Calculations on yttrium impurity atoms dissolved in IrO2 (P42/mnm) (Δμ_i ≤ 0 and vacancy E_f ≥ 0 as the only bounds on the rich limits, no limits from other compounds) with RPBE on r2SCAN geometries (remark: the same calculation in r2SCAN missed its lab check; this route is in doubt) yield an equilibrium activation energy Q for diffusion via Ir vacancies in the Ir-rich limit, measured from its lowest-energy site of 6.19 eV and an equilibrium E_a for Ir-vacancy-assisted diffusion from the ground-state site, O-rich of 4.36 eV.